Simulation summary

amorphous InGaZnO₄ cooled from the melt at 3 K/ps, O atom (bonded to 3 In and 1 Ga; 2.99 Å from the defect) at interstitial H (charge -1; as a hydroxyl; nearest metals Ga at 2.4 Å, In at 2.5 Å, In at 2.8 Å, In at 3.2 Å and Zn at 3.3 Å) by DFT (r2SCAN) (remark: not checked against measurements; a learned potential made the glass; it may ionize in a larger cell; metals trap two of the electrons, and in HSE06 such forms are almost never as stable as charge +1; includes a lasting rearrangement of the glass; without the cell's charged background, about 0.2 eV higher per unit of positive charge; with the core hole its sign may differ) => initial-state O 1s core-level binding energy shift relative to the O average in the defect-free film 0.10 eV, defect-induced initial-state shift in the O 1s binding energy of the same atom -0.42 eV